Simulation summary

Task: estimate the hybrid DFT (HSE06) result for the (110) surface of YScN2 (space group P4/mmm) (7.0 Å film).
Answer: ionization energy 3.66 eV

Task: estimate the DFT (PBE) result for substitutional Li on the Zn site in Ag2 Zn1 (space group No. 139) (1 in every 9 substituted).
Answer: density of states within about 0.4 eV of the Fermi level 0.263 states/eV per atom